Task: estimate the ωB97M-V//r2SCAN+rVV10 with a CCSD(T) cluster correction result for the etch step (*O)3Si(OH) + HBr(g) → (*O)3SiBr + H2O(g) (HBr replacing OH) on α-cristobalite SiO2(101) with 4.9 single silanols per nm² (1.63 nm² cell) (remark: r2SCAN+rVV10 missed its lab check on barriers).
Answer: activation energy E_a, referenced to the adsorbed state 1.07 eV, transition state energy with respect to the separated reactants 0.81 eV and reverse activation energy from the adsorbed products 1.00 eV

Q: What does r2SCAN+rVV10 give for the etch step H(g) → H (on the site's own Si), with the surface's Ge-Si parted (the first reaction of H• near the Si-Si dimer bond of (*Ge)(*Si)(*SiH)SiH; Ge in place of one of the site's Si neighbours) on (2×1)-reconstructed Si(100) carrying one H on every dimer atom (1.18 nm² supercell) (remark: this method missed its lab check on barriers; another bond may react more easily; no saddle was found; semilocal DFT tends to lower or remove radicals' barriers)?
A: The E_TS − E_IS is 0.00 eV.